InGaN2 (R-3m), (0001) biaxial strain, ε = -2% by PBEsol -> bulk modulus 230 GPa
W2RuPt (Pmm2) by PBEsol -> bulk modulus 328 GPa
hexagonal tungsten monocarbide, (0001) biaxial strain, ε = +3% by PBEsol -> density of states within about 0.2 eV of the Fermi level 0.171 states/eV per atom, mean Fermi velocity 5.073 10⁵ m/s, Drude plasma energy (mean over directions) 3.376 eV, Drude plasma energy (in the basal plane) 3.644 eV, Drude plasma energy (along c) 2.765 eV, resistivity times mean free path, ρλ (mean over directions) 23.10 10⁻¹⁶ Ω m²
HfZr2NbN4 (P-6m2) by r²SCAN -> density of states within about 0.2 eV of the Fermi level 0.352 states/eV per atom, shear modulus (Hill average) 161.7 GPa, Young's modulus (Hill average) 406.4 GPa, elastic constant C11 525.9 GPa, elastic constant C12 152.7 GPa, elastic constant C13 149.7 GPa